First-principles data

Calculations on 4H-SiC(0001), with one H on each top Si atom, after adsorbing 6.1 HCl per nm² (0.98 nm^2 surface supercell) with r2SCAN+rVV10 (remark: a rebuilt layer, which a real surface needn't reach; on the hexagonally stacked one of this polytype's two terraces; this method missed its lab check on level shifts) yield a change in vacuum level on surface modification, aligned to the potential in the slab interior of 0.14 eV.
Calculations on a rearranged form of amorphous Si3N4 with F and NH, after replacing 1.7 N per nm² by 3 F each (1.16 nm^2 surface supercell) with HSE06//r2SCAN+rVV10 (remark: a rebuilt layer, which a real surface needn't reach; one patch of a glass that a learned potential made) yield a change in vacuum level on surface modification, aligned to the potential in the slab interior of 0.03 eV.